clean m-ZrO$_{2}$($\bar{1}$11), surface Zr atom (bonded to 6 O, and to O of the adsorbate; 1.4 Å below the adsorbate-free surface's top heavy atom) beside intact adsorbed MoO2Cl2, coverage = 0.75/nm2 by PBEsol ΔSCF on r2SCAN+rVV10 geometries (remark: its lab check passed, but had no case like this; at best metastable, as a reacted form is lower; less sure for a transition metal in a compound) -> Zr 3d5/2 BE shift from the substrate signal -0.08 eV
the reaction C2H5* → C2H4* + H* on Si-terminated TaSi2(10-12) by rev-vdW-DF2 -> carbon-hydrogen distance in the activated complex (bond being broken) 1.64 angstrom, imaginary frequency of the transition state (magnitude, rigid slab) 1028 cm⁻¹, net adsorbate charge at the transition state from Bader analysis -1.02 e, ZPE correction to E$_{a}$,fwd -0.14 eV
reaction Ru(cymene)(tmm)* → Ru(cyclo[C(C(CH3)2)CHCHC(CH3)CHCH])(tmm)* + H* on Ru(0001) precovered with 5.0 H per nm², 1.59 nm² cell, cymene: p-cymene, tmm: trimethylenemethane by harmonic transition-state theory on r2SCAN+rVV10//rev-vdW-DF2 (remark: the same calculation in rev-vdW-DF2 missed its lab check on clean surfaces' barriers; the search may have missed a lower arrangement of the layer; may be too fast, as any rise to the separated fragments isn't counted) -> log10 of the forward rate constant in s⁻¹ at 200 °C 12.5, log10 of the forward rate constant in s⁻¹ at 300 °C 12.6, log10 of the forward rate constant in s⁻¹ at 400 °C 12.6
wurtzite Al0.67Sc0.33N with Gd on 12.5% of the cation sites, stress-free, one quasi-random Al26Sc16Gd6N48 cell by PBEsol -> c-axis longitudinal acoustic velocity with piezoelectric stiffening 7.29 km/s
K–W pair (neutral atoms, isolated), energy: CM frame, scattering: classical, potential: repulsive part, state: lowest found by scalar-relativistic ωB97M-V (remark: not checked against measurements) -> momentum transfer cross-section σ$_{mt}$ at a collision energy of 100 eV 4.32 Å², momentum transfer cross-section σ$_{mt}$ at a collision energy of 300 eV 2.65 Å², momentum transfer cross-section σ$_{mt}$ at a collision energy of 1000 eV 1.43 Å², momentum transfer cross-section σ$_{mt}$ at a collision energy of 3000 eV 0.745 Å²
amorphous InGaZnO4 (cooled at 270 K/ps), O atom (of those within 4 Å) whose 1s level changes most at interstitial H (charge -1) by HSE06 ΔSCF on r2SCAN geometries (remark: not checked against measurements; a learned potential made the glass; without the cell's charged background, about 0.2 eV higher per unit of positive charge; some sites aren't minima in HSE06; some sites include a lasting rearrangement of the glass; most sites probably have a lower form) -> average O 1s binding energy shift of the 4 O atoms coordinated by 1 In, 1 Ga and 1 Zn, with respect to the O average in the defect-free film -0.19 eV, average O 1s binding energy shift of the 4 O atoms coordinated by 1 In, 1 Ga and 2 Zn, with respect to the O average in the defect-free film -0.34 eV
Si(111), with one H on each top Si atom, recoil ejection of SiH from the surface, kick along the outward normal to the group SiH as a whole, which has 3 Si-Si bonds to the surface and whose Si lies 1.50 Å below the highest atom, 1.15 nm² cell at 0 K by r2SCAN+rVV10 on r2SCAN geometries (remark: the same calculation in r2SCAN missed its lab check on differences between elements' cohesive energies) -> E$_{removal}$ (neutral SiH to infinite separation, unrelaxed) 7.11 eV
breakdown of CH$_{2}$C(O)CHN(CH$_{2}$)CH$_{2}$O already adsorbed on copper (111) into CH$_{2}$NCHC(CH$_{2}$)O* and HCHO* by harmonic transition-state theory on optB88-vdW//rev-vdW-DF2 (remark: the same calculation in rev-vdW-DF2 missed its lab check on barriers) -> log10 of the forward rate constant in s⁻¹ at 200 °C 5.1, log10 of the forward rate constant in s⁻¹ at 300 °C 6.7, log10 of the forward rate constant in s⁻¹ at 400 °C 7.8, log10 of the reverse rate coefficient in s⁻¹ per surface site at 300 °C, for unit coverages of the reacting species 10.7
Cu–Hf pair (neutral atoms, isolated), lowest electronic state found, classical scattering, repulsive part of the potential, Cu projectile on a stationary Hf target, lab-frame energy by scalar-relativistic r2SCAN (remark: not checked against measurements) -> elastic stopping cross section at 136 eV 215 eV Å², elastic stopping cross section at 407 eV 420 eV Å², elastic stopping cross section at 1356 eV 820 eV Å², elastic stopping cross section at 4068 eV 1390 eV Å²
clean molybdenum (110) surface, reaction SiMe2(NMe2)2 → C6H17N2Si* + H* (by C-H scission; SiMe2(NMe2)2 = bis(dimethylamino)dimethylsilane), 1.12 nm² surface unit cell by r2SCAN+rVV10 (remark: this method missed its lab check on barriers) -> transition-state energy relative to the separated reactants -1.53 eV
alpha-cristobalite SiO$_{2}$ (101) surface carrying 4.9 × 10¹⁴ single silanols/cm², band of the wag of SiH2 bonded to I and O (mixed with the bend of OH bonded to Si; one mode per cell) at the reacting site before the step O-SiH2I* + H2O → O-SiH2(OH)* + HI (earlier: SiH2I2 binds at O-H and loses I as HI), 1.6 nm² supercell by rev-vdW-DF2 (remark: such values missed their lab check in r2SCAN+rVV10) -> harmonic frequency 836 cm⁻¹
non-crystalline In–Ga–Zn oxide with [In]:[Ga]:[Zn] = 5:1:3, In atom (bonded to 5 O; to 6 O without the defect; 2.56 Å from the defect) at an O vacancy (charge +2; the missing O was bonded to 3 In; nearest metals In at 2.3 Å, In at 2.6 Å, In at 2.6 Å, Zn at 2.9 Å and In at 2.9 Å) by r2SCAN (remark: not checked against measurements; a learned potential made the glass; without the cell's charged background, about 0.2 eV higher per unit of positive charge; with the core hole its sign may differ) -> In 1s BE shift (initial state only) vs. mean In BE of the defect-free film 0.14 eV, initial-state contribution to the In 1s binding energy shift, referenced to the same atom with no defect present 0.22 eV